Calculated properties

Crystal, Space group, Theory, Result
intermetallic La2SnBi5, Cmmm, r²SCAN+rVV10, mean Bader effective charge QB of La 1.44 e; mean Bader effective charge QB of Sn -0.37 e; mean Bader effective charge QB of Bi -0.50 e
sodium lithium mercury chloride Na3Li3HgCl8, R-3m, r2SCAN, mean Bader effective charge QB of Na 0.88 e; mean Bader effective charge QB of Li 0.92 e; mean Bader effective charge QB of Hg 0.92 e; mean Bader effective charge QB of Cl -0.79 e
calcium indium hafnium oxide CaIn2HfO6, R3, r2SCAN, mean Bader effective charge QB of Ca 1.60 e; mean Bader effective charge QB of In 1.94 e; mean Bader effective charge QB of Hf 2.70 e; mean Bader effective charge QB of O -1.36 e
C4H15N5O5S, P-1, r²SCAN+rVV10, mean Bader effective charge QB of C 1.06 e; mean Bader effective charge QB of H 0.36 e; mean Bader effective charge QB of O -1.40 e; mean Bader effective charge QB of N -1.34 e; mean Bader effective charge QB of S 4.06 e
magnesium indium fluoride MgIn2F4, I4/mmm, r2SCAN, mean Bader effective charge QB of Mg 1.79 e; mean Bader effective charge QB of In 0.90 e; mean Bader effective charge QB of F -0.90 e
quadruple perovskite LuCu3Fe4O12, -, r²SCAN+U, mean Bader effective charge QB of Lu 2.25 e; mean Bader effective charge QB of Cu 1.27 e; mean Bader effective charge QB of Fe 1.93 e; mean Bader effective charge QB of O -1.15 e
Y2Sc4S9, P-3c1, r2SCAN, mean Bader effective charge QB of Y 2.05 e; mean Bader effective charge QB of Sc 1.90 e; mean Bader effective charge QB of S -1.30 e
intermetallic Ta4NbW4, I4/mmm, r2SCAN, mean Bader effective charge QB of Ta 0.40 e; mean Bader effective charge QB of Nb 0.19 e; mean Bader effective charge QB of W -0.45 e
GaRhO4, P21/c, r2SCAN, mean Bader effective charge QB of Ga 2.04 e; mean Bader effective charge QB of Rh 1.86 e; mean Bader effective charge QB of O -0.97 e
ordered W0.5Mo0.5Cr, Fm-3m, r2SCAN, mean Bader effective charge QB of W -0.41 e; mean Bader effective charge QB of Mo -0.03 e; mean Bader effective charge QB of Cr 0.22 e
intermetallic MgNbIr2, P4/mmm, r2SCAN, mean Bader effective charge QB of Mg 1.61 e; mean Bader effective charge QB of Nb 1.48 e; mean Bader effective charge QB of Ir -1.54 e
thallium manganese niobium telluride TlMnNbTe3, P21/m, r²SCAN+rVV10, mean Bader effective charge QB of Tl 0.49 e; mean Bader effective charge QB of Mn 0.69 e; mean Bader effective charge QB of Nb 1.17 e; mean Bader effective charge QB of Te -0.79 e